Calculated properties

Hf6CuTe2 [P-62m], (10-10) surface, 19.5 Å film / hybrid DFT (HSE06) / E_vac − E_F: 3.69 eV
Ta3Mo(001) surface [#11], 11.0 Å film / hybrid DFT (HSE06) / E_vac − E_F: 3.95 eV
CaCu2Al, (11-20) thin film, about 10 Å thick, with Ga for the outermost Al / DFT (PBEsol) / E_vac − E_F: 3.82 eV
L10 PtHg(110) surface, 16.8 Å film / SG4 / E_vac − E_F: 4.64 eV
TiZnGa, (11-20) thin film, about 8 Å thick / hybrid DFT (HSE06) / E_vac − E_F: 4.65 eV
RhNiCuZn(110) surface [#216], 8.2 Å film / DFT-LDA / E_vac − E_F: 5.16 eV
TaMo3C2N2 [P-6m2], (11-20) surface, 7.2 Å film / DFT (PBEsol) / E_vac − E_F: 4.07 eV
LaAuCuGa2(110) surface [#129], 6.5 Å film / hybrid DFT (HSE06) / E_vac − E_F: 3.75 eV
YZrGe(100) surface [#129], 16.5 Å film / vdW-DF-cx / E_vac − E_F: 2.82 eV
ScTi2Ru3(101) surface [#123], 11.7 Å film / r²SCAN+SOC / E_vac − E_F: 3.65 eV
Ba2SrCa(110) surface [#99], 6.8 Å film / DFT (r2SCAN) / E_vac − E_F: 2.36 eV
SbSe [#12], 2D slab, 2 layers / r²SCAN+D3(BJ) / E_vac − E_F: 4.76 eV
LaIr(10-10) surface [#194], 7.7 Å film / vdW-DF-cx / E_vac − E_F: 1.73 eV
CoGaGe, (110) film, about 10 Å thick (on the ordered crystal's own axes), with Mn for the outermost Co / DFT-LDA / E_vac − E_F: 4.62 eV
FePd2Au(110) surface [#123], 3.9 Å film / PBEsol+SOC / E_vac − E_F: 5.11 eV
Nb2MoGa2 [P4/mbm], (100) surface, 6.7 Å film / hybrid DFT (HSE06) / E_vac − E_F: 4.26 eV
BaPdCuSb2(100) surface [#129], 7.0 Å film / r²SCAN+SOC / E_vac − E_F: 3.95 eV
α-ZrSi(110) surface [#62], 6.6 Å film / hybrid DFT (HSE06) / E_vac − E_F: 3.91 eV
BaMg5Ga2 [Immm], (100) surface, 11.2 Å film / mBEEF / E_vac − E_F: 3.37 eV
MoCr [Pm-3m], (110) surface, 10.5 Å film / DFT-LDA / E_vac − E_F: 4.93 eV
Au3In3Sn2(110) surface [#25], 9.5 Å film / WC / E_vac − E_F: 4.37 eV
Fe5Ir(110) surface [#123], 7.9 Å film / r²SCAN+rVV10 / E_vac − E_F: 5.04 eV
HfGe2(110) surface [#63], 11.0 Å film / DFT (r2SCAN) / E_vac − E_F: 3.33 eV
NbMo2(110) surface [#139], 11.2 Å film / hybrid DFT (HSE06) / E_vac − E_F: 4.47 eV
Ni3InAl2(110) surface [#123], 6.2 Å film / hybrid DFT (HSE06) / E_vac − E_F: 4.74 eV
CaPtP(11-20) surface [#187], 4.0 Å film / DFT (PBEsol) / E_vac − E_F: 3.97 eV
CaScAu4, (110) thin film, about 10 Å thick / TM / E_vac − E_F: 3.68 eV
HfTiS4, tantalum atom occupying a hafnium lattice site (Ta_Hf) in a sheet, 1 in 6 / DFT (r2SCAN) (remark: doubtful) / E_vac − E_F: 5.52 eV
Mg4La2PtCu(010) surface [#38], 10.8 Å film / DFT (r2SCAN) / E_vac − E_F: 3.22 eV
Ti3TaC2N2(11-20) surface [#166], 6.1 Å film / DFT (PBEsol) / E_vac − E_F: 3.90 eV
MgZrRh(100) surface [#129], 13.0 Å film / DFT (r2SCAN) / E_vac − E_F: 3.88 eV
Ta4WC5(100) surface [#12], 4.5 Å film / vdW-DF-cx / E_vac − E_F: 4.21 eV